Simulation summary

We ran PET-OMat-S (machine-learned potential) on Mo2NbSe4Te4Ti (space group Pm) (remark: doubtful: it includes the strain energy of another functional's geometry) and found that its energy of mixing from TiMo2NbSe8 and TiMo2NbTe8 in the Pmm2 structure is -5.767 meV/atom.